DFT results

- K1 Pt2 Sc1 in R-3m, rhombohedral: DFT-r2SCAN formation energy per atom -0.54 eV/atom
- Na2CoO3 in Cmcm: DFT-r2SCAN energetic preference for ferromagnetism over the lowest-lying alternative ordering -315.1 meV per magnetic atom
- Cu1 Nd2 Zn1 in Pm-3m, cubic: DFT-r2SCAN compression modulus 60 GPa
- Cu3 H1 Ti2 Zr3 in P63/mcm, hexagonal: DFT-r2SCAN net spin moment 0.00 μB/atom
- manganese(II) fluoride (MnF2) in P21/c, monoclinic: r²SCAN+U density 4.20 g cm⁻³, energy above the lowest-energy combination of other phases 11 meV/atom [measured: MnF2 (tetragonal, P42/mnm): density 3980 kg/m³ (298 K)]
- PbLa2Se4 in I-42d: DFT-HSE06 calculated E_g 2.40 eV [measured: PbLa2Se4 (I-43d): band gap 1.26 eV (p-type)]
- Li1 Sn3 Ti5 in Cmcm, orthorhombic: DFT-PBE net spin moment 0.16 μB/atom
- K1 S4 Sb1 Si1 in P21, monoclinic: DFT-PBE formation energy per atom -0.76 eV/atom